formula & symmetry & experimental value & method & remark & result \\
\hline
monoclinic InRhY4 & C2/c & - & DFT (r2SCAN) & - & plasma energy ħω_p 1.98 eV; r.m.s. Fermi speed 2.35 ×10⁵ m/s; resistivity–mean free path product (ρλ) 31.6 ×10⁻¹⁶ Ω m²; min. plasma freq. 1.80 eV; Drude plasma energy (maximum over directions) 2.27 eV; electrical resistivity times electron mean free path (ρ·λ) for transport along the best axis 24.5 ×10⁻¹⁶ Ω m² \\
monoclinic Cs2GeS3 & C2/m & - & r²SCAN+rVV10 & - & E_form -1.2 eV/atom \\
orthorhombic CuNd2CsSe4 & Cmcm & - & r²SCAN+rVV10 & - & mean Bader atomic volume of cesium 34.6 Å3; mean Bader atomic volume of neodymium 20.1 Å3; mean Bader atomic volume of copper 15.1 Å3; mean Bader atomic volume of selenium 34.9 Å3 \\
monoclinic PuYCs2Se4 & P2/m & - & r²SCAN+rVV10 & - & effective valence band density of states (300 K) 1.4e+19 cm^-3; valence-band separation E_v1 − E_v2 within the VBM spin channel 0.19 eV; separation of the valence-band edges of the two spin channels 1.22 eV \\
Ni3PtSi4 & P21/m & - & DFT (r2SCAN) & - & shortest Ni–Si distance 2.26 Å; shortest Pt–Si distance 2.39 Å \\
Co2Cr3O12 & Pbcn & - & r²SCAN+U & - & volume per atom 14 A^3/atom \\
BaLa5Zn6 & Cmmm & - & DFT (r2SCAN) & - & elastic tensor component C44 29.9 GPa; elastic tensor component C55 32.4 GPa; elastic tensor component C66 17.2 GPa \\
La2GdV2N6 & I4/mmm & - & DFT (r2SCAN) & - & shortest V–N distance 1.80 Å; shortest Gd–N distance 2.51 Å; shortest La–N distance 2.60 Å \\
cubic GaPdRuSc & F-43m & - & DFT (r2SCAN) & - & N(E_F) 0.20 per eV per atom \\
rhombohedral Nb3IrRb2O12 & R-3m & - & hybrid DFT (HSE06) & - & calculated VBM–CBM gap 0.0 eV \\
monoclinic RuGdO4 & C2/c & - & DFT (r2SCAN) & - & valence-band separation E_v1 − E_v2 within the VBM spin channel 0.05 eV \\
hexagonal Al2NiY6 & P-62m & - & DFT (r2SCAN) & - & elastic tensor component C11 92.7 GPa; elastic tensor component C12 41.8 GPa; elastic tensor component C13 38.8 GPa; elastic tensor component C33 88.5 GPa; elastic tensor component C44 39.9 GPa \\
tetragonal Zn4ZrHf3 & P4/mmm & - & DFT (r2SCAN) & - & real part of the relative permittivity at 633 nm 6.1; ε″(633 nm) 26 \\
Ba2AuSb3 & Fmmm & - & r²SCAN+rVV10 & - & Ba-5d N(E_F) per eV per Ba atom 0.17; Au-5d N(E_F) per eV per Au atom 0.047; Sb-5s N(E_F) per eV per Sb atom 0.055; Sb-5p N(E_F) per eV per Sb atom 0.38 \\
tetragonal In2Ra3O5F2 & I4/mmm & - & r²SCAN + SOC & - & r2SCAN-calculated gap including spin-orbit effects 2.10 eV \\
trigonal Os2AcTl3O9 & P-3m1 & - & DFT (r2SCAN) & - & Os-projected spin moment magnitude from a calculation with spin-orbit coupling 0.47 μB \\
orthorhombic Ni7La2P4 & Pmn2_1 & - & DFT (r2SCAN) & - & ρλ along the worst axis 55.1 ×10⁻¹⁶ Ω m² \\
K3Y2HfS6 & C2/m & - & DFT (r2SCAN) & - & reflectivity at 450 nm 17 %; reflectivity at 550 nm 15 %; reflectivity at 633 nm 12 %; reflectivity at 650 nm 12 % \\
trigonal RuSnBaO6 & P-31c & - & DFT (r2SCAN) & - & E_form -1.7 eV/atom \\
orthorhombic AuPt2Y3 & Cmmm & - & DFT (r2SCAN) & - & calculated VBM–CBM gap 0.0 eV \\
27H-silicon carbide & P3m1 & SiC (α, hexagonal, P63mc): hole mass 1 m_e & DFT (r2SCAN) & - & m_e* (DOS) 0.95 m₀; CB effective density of states at room temperature 2.3e+19 cm^-3; energy separation to the next conduction band 0.04 eV; effective hole mass 1.7 m₀; density of states effective mass of holes 2.0 m₀; effective valence band density of states (300 K) 7.2e+19 cm^-3 \\
VIrPt2 & Ama2 & - & DFT (r2SCAN) & - & closest Pt–Pt contact distance 2.67 Å; shortest V–Ir distance 2.67 Å \\
orthorhombic Sr2BrCl3 & Amm2 & - & r²SCAN+rVV10 & - & E_form -2.7 eV/atom \\
orthorhombic AlZnAg & Imm2 & - & DFT (r2SCAN) & metallic, and in good metals electrons carry most of the heat & bulk/shear modulus ratio 2.65; compressional wave velocity 4.51 km/s; S-wave velocity V_S 2.26 km/s; Debye-averaged speed of sound 2.53 km/s; Θ_D 301 K; κ_ph,min 0.80 W/m-K \\